| Compound | System | Method | Remark | Bader atomic charge of the Cl atom taking part in the reaction, at the transition state [e] |
|---|---|---|---|---|
| bare molybdenum(110) | reaction MoO2Cl2 → MoO2Cl* + Cl* at a full inhibitor layer of butylamine (bound by BuNH2 → C4H10N* + ½ H2; 5.9 per nm²), 1.54 nm² cell | r2SCAN+rVV10 | the inhibitors move aside, over an unknown barrier | -0.65 |